Calculations on Hf5TaTe2S (Amm2) with PBE yield a volume of 20.2 Å³ per atom.
With r²SCAN+rVV10, we obtain for Sb (P6_3mc) a net moment of 0.00 μB per atom.